DFT results

optB88-vdW//r2SCAN+rVV10 predicts that the reaction O-H* + Ru(cymene)(chd) → O-Ru(chd)(cymene·H)* (Ru(cymene)(chd) = (1,3-cyclohexadiene)(p-cymene)ruthenium) on hydroxylated monoclinic ZrO$_{2}$ ($\bar{1}$11) surface with a bridging OH density of 4.5 nm⁻² (slab cell with a surface area of 1.33 nm²) (remark: not checked against measurements) has a reaction energy with the products still adsorbed, referenced to the separated reactants of -0.11 eV. rev-vdW-DF2//r2SCAN+rVV10 predicts that the reaction MoO2Cl2 → MoO2Cl* + Cl* at a full inhibitor layer of aniline (bound by aniline → C6H6N* + ½ H2; 3.9 per nm²), less one molecule per cell, on 0.50 ML O/Mo(110) in the (2×1) phase (3-fold hollow sites) (slab cell with a surface area of 1.82 nm²) (remark: not checked against measurements; the inhibitors move aside, over an unknown barrier) has a reaction energy with the products still adsorbed, referenced to the separated reactants of -1.18 eV. r2SCAN+rVV10 gives the reaction MoH(C5H5)2* + H2 → MoH2(C5H5)* + CpH on amorphous TiO2 with 4.1 OH per nm², carrying the product of O-H* + MoCp2H2 → O-MoH(C5H5)2* + H2 (1.46 nm² cell) (remark: not checked against measurements; one patch of a glass that a learned potential made; the reference surface relaxed to a lower form; the surface rearranged as it relaxed) a reaction energy with the products still adsorbed, referenced to the separated reactants of 0.24 eV, an energy of the separated products relative to the separated reactants of 1.04 eV and a ΔE$_{des}$ (gaseous product) of 0.80 eV. ωB97M-V//r2SCAN+rVV10 gives the reaction [C2H3O2]* + MoCp2H2 → H* + [C2H3O2]MoH(C5H5)2 (MoCp2H2 = bis(cyclopentadienyl)dihydridomolybdenum) at a full inhibitor layer of acetic acid (bound by AcOH + NH2* → C2H3O2* + NH3; 4.3 per nm²), less one molecule per cell, on amorphous Si3N4 with 4.3 NH2 and 4.3 NH per nm² (1.16 nm² cell) (remark: not checked against measurements; its edge-sharing tetrahedra may be unusually reactive; one patch of a glass that a learned potential made; the slab has a lower form) a reaction energy with the products still adsorbed, referenced to the separated reactants of 0.37 eV and an energy of the separated products relative to the separated reactants of 1.59 eV. r2SCAN+rVV10 predicts that the reaction Ru(tmm)(CO)3 → Ru(tmm)(CO)2* + CO (Ru(tmm)(CO)3 = tricarbonyl(trimethylenemethane)ruthenium) at a full inhibitor layer of butylphosphonic acid (bound by BuPO3H2 + OH* → PC4H10O3* + H2O; 3.4 per nm²) on amorphous MoO$_{3}$ with 4.1 OH/nm² (model of the native oxide on Mo) (slab cell with a surface area of 1.46 nm²) (remark: not checked against measurements; one patch of a glass that a learned potential made) has a reaction energy with the products still adsorbed, referenced to the separated reactants of 1.07 eV. rev-vdW-DF2//r2SCAN+rVV10 predicts that the reaction HfCp2Me2 → C12H15Hf* + H* (by C-H scission; HfCp2Me2 = bis(cyclopentadienyl)dimethylhafnium) at a full inhibitor layer of bis(dimethylamino)dimethylsilane (bound by SiMe2(NMe2)2 → SiC6H17N2* + ½ H2; 1.9 per nm²) on pristine Ru(0001) (slab cell with a surface area of 1.57 nm²) (remark: not checked against measurements; the inhibitors move aside, over an unknown barrier) has a reaction energy with the products still adsorbed, referenced to the separated reactants of 0.32 eV. rev-vdW-DF2//r2SCAN+rVV10 gives the reaction N-H* + Hf(MeCp)2Me(OMe) → N-Hf(MeCp)2Me* + MeOH (Hf(MeCp)2Me(OMe) = methoxo(methyl)bis(methylcyclopentadienyl)hafnium) on Si(100)-(2×1), with one NH2 and one H on each dimer, and every NH2 on the same side of the row (1.18 nm² cell) (remark: not checked against measurements) a reaction energy with the products still adsorbed, referenced to the separated reactants of -0.01 eV, an energy of the separated products relative to the separated reactants of 0.41 eV, an energy of the separated products relative to the separated reactants, with surface annealing of 0.18 eV and a ΔE$_{des}$ (gaseous product) of 0.42 eV. optB88-vdW//r2SCAN+rVV10 predicts that the reaction Si2Cl6 → Si(SiCl3)Cl2* + Cl* at a full inhibitor layer of aniline (bound by aniline → C6H6N* + ½ H2; 4.5 per nm²) on bare TiN(100) (1.78 nm² cell) (remark: not checked against measurements) has a reaction energy with the products still adsorbed, referenced to the separated reactants of 0.78 eV. optB88-vdW//r2SCAN+rVV10 predicts that the reaction Si-H* + HfCp(NMe2)3 → Si-NMe2* + HfH(C5H5)(NMe2)2 (HfCp(NMe2)3 = (cyclopentadienyl)tris(dimethylamido)hafnium) on 4H-SiC(0001), with one H on each top Si atom (0.98 nm² cell) (remark: not checked against measurements; on the hexagonally stacked one of this polytype's two terraces) has a reaction energy with the products still adsorbed, referenced to the separated reactants of -0.11 eV, an energy of the separated products relative to the separated reactants of 0.76 eV and a ΔE$_{des}$ (gaseous product) of 0.87 eV. optB88-vdW//r2SCAN+rVV10 gives the reaction [C6H6N]* + Si(OH)(OtBu)3 → OH* + [C6H6N]Si(OtBu)3* (Si(OH)(OtBu)3 = tris(tert-butoxy)(hydroxy)silane) at a full inhibitor layer of aniline (bound by aniline → C6H6N* + ½ H2; 2.7 per nm²), less one molecule per cell, on pristine W(110) (slab cell with a surface area of 1.48 nm²) (remark: not checked against measurements) a reaction energy with the products still adsorbed, referenced to the separated reactants of -0.84 eV. optB88-vdW//r2SCAN+rVV10 predicts that the reaction HfCl4 → HfCl3* + Cl* at a full inhibitor layer of trimethoxy(propyl)silane (bound by Si(nPr)(OMe)3 → SiC6H15O3* + ½ H2; 1.4 per nm²) on pristine Co(0001) (slab cell with a surface area of 1.47 nm²) (remark: not checked against measurements) has a reaction energy with the products still adsorbed, referenced to the separated reactants of -1.52 eV. optB88-vdW//r2SCAN+rVV10 gives the reaction O-H* + Mo(cht)(CO)3 → O-Mo(CO)3(cht·H)* (Mo(cht)(CO)3 = tricarbonyl(cycloheptatriene)molybdenum) on amorphous WO$_{3}$, OH coverage 4.1 nm⁻² (native WOx model) (slab cell with a surface area of 1.46 nm²) (remark: not checked against measurements; one patch of a glass that a learned potential made) a ΔE, separated reactants → adsorbed products, annealed surface of -1.36 eV. optB88-vdW//r2SCAN+rVV10 gives the reaction HfCpCl3 → C5H4Cl3Hf* + H* (by C-H scission, on the surface's metal atoms; HfCpCl3 = trichloro(cyclopentadienyl)hafnium) on bare cubic TaN(100), distorted (1.54 nm² cell) (remark: not checked against measurements; a structure isn't fully relaxed; its electronic state is in doubt; the ideal slab's distortion is peculiar to this cell) a reaction energy with the products still adsorbed, referenced to the separated reactants of -3.67 eV. rev-vdW-DF2//r2SCAN+rVV10 predicts that the reaction Ru(acac)2(CO)2 → RuC12H14O6* (in which the surface's O-H bond parts; Ru(acac)2(CO)2 = bis(acetylacetonato)dicarbonylruthenium) on wurtzite CoO(0001) with 5.7 bridging OH per nm² (a model of cobalt's native oxide) (1.40 nm² cell) (remark: not checked against measurements; this method nearly closes the oxide's gap) has a reaction energy with the products still adsorbed, referenced to the separated reactants of -1.17 eV. optB88-vdW//r2SCAN+rVV10 gives the reaction MoO2Cl2 → MoOCl2* + O* at a full inhibitor layer of butanethiol (bound by BuSH → C4H9S* + ½ H2; 6.5 per nm²), less one molecule per cell, on clean (110)-oriented NiAl surface (slab cell with a surface area of 0.92 nm²) (remark: not checked against measurements; the inhibitors move aside, over an unknown barrier; the reference layer relaxed to a lower form) a reaction energy with the products still adsorbed, referenced to the separated reactants of -2.45 eV. optB88-vdW//r2SCAN+rVV10 gives the reaction Ge-H* + Hf(NMe2)4 → Ge-Hf(NMe2)3* + HNMe2 (Hf(NMe2)4 = tetrakis(dimethylamido)hafnium) on Ge(100)-(2×1):H with one H per dimer atom (slab cell with a surface area of 1.28 nm²) (remark: not checked against measurements) a reaction energy with the products still adsorbed, referenced to the separated reactants of -1.04 eV, an energy of the separated products relative to the separated reactants of -0.60 eV and a ΔE$_{des}$ (gaseous product) of 0.44 eV. ωB97M-V//r2SCAN+rVV10 gives the reaction [C4H9S]* + Hf(NMe2)4 → NMe2* + [C4H9S]Hf(NMe2)3 (Hf(NMe2)4 = tetrakis(dimethylamido)hafnium) at a full inhibitor layer of butanethiol (bound by BuSH → C4H9S* + H*; 0.8 per nm²) on clean, unfunctionalized surface of amorphous HfO$_{2}$ (slab cell with a surface area of 1.19 nm²) (remark: not checked against measurements; in the adsorbed product the ligand only bridges to the surface; one patch of a glass that a learned potential made) a reaction energy with the products still adsorbed, referenced to the separated reactants of -1.53 eV. rev-vdW-DF2//r2SCAN+rVV10 predicts that the reaction AlCl3 → AlCl2* + Cl* at a full inhibitor layer of aniline (bound by aniline → C6H6N* + ½ H2; 5.4 per nm²) on pristine Cu(111) (slab cell with a surface area of 1.48 nm²) (remark: not checked against measurements; includes a rearrangement of the surface) has a reaction energy with the products still adsorbed, referenced to the separated reactants of -0.52 eV. r2SCAN+rVV10 predicts that the reaction O-H* + Y(MeCp)3 → O-Y(MeCp)2* + MeCpH (Y(MeCp)3 = tris(methylcyclopentadienyl)yttrium) at a full inhibitor layer of (dimethylamino)trimethylsilane (bound by SiMe3(NMe2) + H* → SiC3H9* + C2H7N; 2.8 per nm²) on amorphous SiO2 with 4.1 OH per nm² (1.45 nm² cell) (remark: not checked against measurements; a product has no bond to the surface, and might desorb; a spectator ligand has slipped on or left its metal; one patch of a glass that a learned potential made; other bonds change too; the slab has a lower form) has a reaction energy with the products still adsorbed, referenced to the separated reactants of 1.86 eV and an energy of the separated products relative to the separated reactants of 2.33 eV. r2SCAN+rVV10 predicts that the reaction MoCl5 → MoCl4* + Cl* on hexagonal La$_{2}$O$_{3}$(0001) surface with a hydroxyl density of 10.0 OH/nm² (slab cell with a surface area of 1.20 nm²) (remark: not checked against measurements; other bonds change too; the slab has a lower form; the surface has many forms, and lower ones may exist) has a reaction energy with the products still adsorbed, referenced to the separated reactants of -4.45 eV. RPBE//r2SCAN+rVV10 predicts that the reaction Ru(tmm)(CO)3 → C7H5O3Ru* + H* (by C-H scission; Ru(tmm)(CO)3 = tricarbonyl(trimethylenemethane)ruthenium) on pristine Rh(111) (slab cell with a surface area of 0.99 nm²) (remark: not checked against measurements; its electronic state is in doubt; other bonds change too; r2SCAN+rVV10's magnetism here may be an artefact) has a ΔE, separated reactants → adsorbed products, annealed surface of -0.93 eV. HSE06-D3(BJ)//r2SCAN+rVV10 predicts that the reaction Si-H* + Ru(dmbd)(CO)3 → Si-Ru(CO)3(dmbd·H)* (Ru(dmbd)(CO)3 = tricarbonyl(2,3-dimethylbutadiene)ruthenium) on H/Si$_{0.5}$Ge$_{0.5}$(100)-(2×1) (two H per dimer, one on each atom) (slab cell with a surface area of 1.22 nm²) (remark: not checked against measurements; one random arrangement of the alloy) has a reaction energy with the products still adsorbed, referenced to the separated reactants of -0.59 eV. optB88-vdW//r2SCAN+rVV10 gives the reaction RuCp2 → C10H9Ru* + H* (by C-H scission; RuCp2 = bis(cyclopentadienyl)ruthenium) on clean (100)-oriented TiC surface (slab cell with a surface area of 1.21 nm²) (remark: not checked against measurements) a ΔE, separated reactants → adsorbed products, annealed surface of -1.28 eV. HSE06-D3(BJ)//r2SCAN+rVV10 gives the reaction O-[C5H10F3Si]* + MoCl5 → O-MoCl4* + [C5H10F3Si]Cl at a full inhibitor layer of (dimethylamino)dimethyl(3,3,3-trifluoropropyl)silane (bound by SiMe2(C2H4CF3)(NMe2) + H* → SiC5H10F3* + C2H7N; 1.8 per nm²) on a-Al$_{2}$O$_{3}$ (7.2 OH/nm²) (slab cell with a surface area of 1.11 nm²) (remark: not checked against measurements; one patch of a glass that a learned potential made; other bonds change too; the slab has a lower form) a reaction energy with the products still adsorbed, referenced to the separated reactants of -1.19 eV and an energy of the separated products relative to the separated reactants of -1.28 eV. RPBE//r2SCAN+rVV10 predicts that the reaction C5H14NSi* → CH2* + C4H12NSi* at a full inhibitor layer of (dimethylamino)trimethylsilane (bound by SiMe3(NMe2) → SiC5H14N* + ½ H2; 0.9 per nm²) on adsorbate-free (010) face of NiSi (Miller indices referred to the Pnma cell with b shortest) (slab cell with a surface area of 1.13 nm²) (remark: r2SCAN+rVV10 missed its lab check on layers' densities and losses; the products may lie far above their lowest places; the slab has a lower form) has a heat of reaction at the DFT energy level (ΔE), to adsorbed products of 1.18 eV.